According to PET-OMat-S (machine-learned potential), the (11-20) surface plane of ordered Ge0.5Sn0.5C in R3m (3.4 Å film) has an E_surf of 0.69 J/m².